low-density amorphous InGaZnO₄ (5.53 g/cm³), Zn atom (bonded to 3 O; to 4 O without the defect; 1.92 Å from the defect) at an O vacancy (charge 0; the missing O was bonded to 2 Ga and 2 Zn; nearest metals Ga at 1.2 Å, Zn at 1.8 Å, Zn at 1.9 Å, Ga at 2.6 Å and Ga at 2.9 Å) by r2SCAN (remark: such values missed their lab check; a learned potential made the glass) -> ⁶⁷Zn quadrupole coupling C_Q (eQV_zz/h) -11.8 MHz, quadrupole asymmetry parameter η 0.39